Computed values

## tungstic oxide (P21/c, No. 14), Al atom occupying a W lattice site
HSE results
remark: this charge state isn't settled
nearest-neighbour distance dNN of Al (neighbour: O), charge 0: 1.75 Å
off-center distance of the Al dopant, charge state 0: 0.52 Å
nearest-neighbour distance dNN of Al (neighbour: O), charge -3: 1.84 Å
off-center distance of the Al dopant, charge state -3: 0.07 Å

## thermal ALD of IrAl on Al/Ir-terminated IrAl(110) from Ir(CH2CHCH2)3, then Al(CH3)2Cl, then H2, doses: 10 Pa for 2 s then 100 Pa for 10 s then 100 Pa for 10 s, with 5 s purges
a mean-field microkinetic model on r2SCAN+rVV10//rev-vdW-DF2 (worse than guessing on published processes) results
remark: this model missed its lab check; the model has no sink for the precursor's carbon, so any that stays limits growth; no sign that the precursor is stable; some by-products' volatility is assumed
top of the ALD temperature window over a 50 to 400 °C sweep: 400 °C

## grain-boundary diffusion of H along the Σ11 (113)[1-10] symmetric tilt boundary of fcc Al
GGA-PBEsol results
remark: the same calculation in r2SCAN missed its lab check
Em of interstitial H along [1-10]: 0.08 eV
Em of interstitial H along [33-2]: 0.22 eV

## gas-phase dissociative electron attachment e⁻ + V(NMe2)4 → V(NMe2)3 + NMe2⁻
ωB97M-V//ωB97X-D3(BJ) results
remark: not checked against measurements
thermochemical threshold at 0 K: 2.42 eV

## SiF2(SiH3)2(aq) + H3PO4(aq) → SiF2(SiH3)(OP(O)(OH)2)(aq) + SiH4(aq), 1 M in pure H2O, no dissociation, no explicit solvent waters
r2SCAN-D4/SMD//B3LYP-D4 results
remark: checked against only a few measurements
Gibbs free energy of reaction at 25 °C: -109.8 kJ/mol

## bare W(110), reaction MoCl5 → MoCl4* + Cl* at a full inhibitor layer of HCOOH (bound by HCOOH → CHO2* + ½ H2; 7.4 per nm²), 1.48 nm² cell, gas at 10 Pa
transition-state theory on optB88-vdW//r2SCAN+rVV10 results
remark: not checked against measurements; from a constrained structure, not a true saddle; the inhibitors move aside, over an unknown barrier; the product can fall back, so it assumes a further step that takes 1 s; the top may be a constrained point on the way into the layer; with estimated vibrations
log10(net TOF / s⁻¹) at 250 °C, without competing reactions: -6.0
log10(net TOF / s⁻¹) at 400 °C, without competing reactions: -5.3
log10(net TOF / s⁻¹) at 550 °C, without competing reactions: -6.8

## clean (0001) surface of ruthenium, bis(ethylcyclopentadienyl)ruthenium adsorbed on a full inhibitor layer of (dimethylamino)trimethylsilane (bound by SiMe3(NMe2) → SiC5H14N* + ½ H2; 1.9 per nm²), 10 Pa gas pressure, 1.57 nm² cell
transition-state theory on optB88-vdW//r2SCAN+rVV10 results
remark: not checked against measurements; with estimated vibrations
log10 of the equilibrium site occupancy (fraction of sites) by the intact molecule at 250 °C, neglecting reactions: -7.3

## aqueous-phase ligand exchange between [WO2(OH)2(H2O)2] and H3PO4 yielding [WO2(H2PO4)(OH)(H2O)2] + H2O, ligand, in any protonation state: phosphate
LC-ωPBE-D3(BJ)/SMD//B3LYP-D4 with no outer waters results
remark: not checked against measurements, and ωB97M-V/SMD's mean absolute error on binding constants is 8.1 log units
log_10 K (25 °C): 3.4